Crystal; Space group; Case; Theory; Remark; Result
H-passivated Si(110) with a single H bonded to every outermost Si atom; -; reaction SnCl4 → SnCl3* + Cl* (opening one of the surface's Si-Si bonds), simulation cell cross-section 1.25 nm²; optB88-vdW//r2SCAN+rVV10; "r2SCAN+rVV10 missed its lab check on barriers; a lower path may exist"; "reaction barrier from the adsorbed state 2.04 eV; TS energy relative to separated reactants 1.57 eV"
bare monoclinic HfO₂(1̄11) substrate; -; ordered monolayer of the thiol C12H10S (R-SH → RS* + H*, R = biphenyl-4-yl, H* on a surface anion), surface density 4.58 molecules per nm², 2 in each cell; rev-vdW-DF2; "not checked against measurements; protons moved, so the layer isn't quite the equation's product"; "average reaction energy per adsorbate (uncoated surface and gas as reference, negative = favourable) -1.58 eV; SAM formation energy per area vs the unfunctionalized surface and gas-phase precursor (favorable when negative) -7.2 eV/nm²"
gas-phase dissociative ionization e⁻ + Pd(hfac) → Pd + hfac⁺ (rearranged) + 2 e⁻; -; hfac: hexafluoroacetylacetonato; B2GP-PLYP-D3(BJ)//ωB97X-D3(BJ); not checked against measurements; reaction threshold energy from thermochemistry at 0 K 13.06 eV
HfZrO₄; Pc; Zn_Hf center, polar orthorhombic phase, Hf and Zr in alternate (001) planes, charge -2, atom: O with 2 Zr at 2.07 to 2.20 Å, 1 Hf at 2.13 Å and 1 Zn at 2.42 Å, 2.4 Å from the defect; PBEsol ΔSCF on r2SCAN geometries; such values missed their lab check; "O 1s XPS chemical shift vs. the equivalent site in the defect-free crystal -0.85 eV; ΔE_B(O 1s) relative to the perfect-crystal O site average -0.62 eV"
thermal ALD of Rh on Rh(111) from Rh(MeCp)(chd), then chd; -; doses: 10 Pa for 2 s then 100 Pa for 10 s, with 5 s purges, chd: 1,3-cyclohexadiene; a mean-field microkinetic model on rev-vdW-DF2 (worse than guessing on published processes); "this model missed its lab check; the model has no sink for the precursor's carbon, so any that stays limits growth; no growth of Rh, with solid C favoured; that may be false, as this functional puts deposition too far uphill"; "net Rh GPC at 100 °C 0.00 atoms/nm²; net Rh GPC at 200 °C 0.00 atoms/nm²; net Rh GPC at 300 °C 0.00 atoms/nm²; net Rh GPC at 400 °C 0.00 atoms/nm²"
Ge–Si bond oxidation in Ge(SiH₃)(OH)₂-SiH₃ (SiGe model cluster) by aqueous HO₂⁻; -; 1 M etchant, 2 extra explicit solvent waters, competing path to the lowest found, oxidation in multiple steps; ωB97M-V/C-PCM//B3LYP-D4; "this method missed its lab check; rough, as a constrained structure stands in for a saddle; ωB97M-V's barriers for Ge and SiGe are far above those from measured etch rates"; overall free-energy barrier ΔG‡ (25 °C, largest climb from the reactants or any earlier minimum) 66.7 kJ mol⁻¹
N-covered Al(111) at a coverage of 10.9 N atoms/nm², starting from the clean surface; -; reaction 1/2 N2(g) → N(surface), 0.83 nm^2 surface supercell; r2SCAN+rVV10; "this method missed its lab check; a rebuilt layer, which a real surface needn't reach"; "mean energy change of the reaction on going from zero to this coverage -2.04 eV; mean differential reaction energy over the coverage step from 7.3 per nm² to this coverage -2.55 eV"
an O vacancy near the interface of amorphous Hf0.5Zr0.5O2 on amorphous SiO2; -; 2.7 Å into the amorphous Hf0.5Zr0.5O2 from interface 1, at a site bonded to 2 Hf + 1 Zr, Fermi level at the VBM of amorphous Hf0.5Zr0.5O2, against O2 molecules; HISS; "one site in one model; not checked against measurements"; formation energy for a defect charge of 0 6.88 eV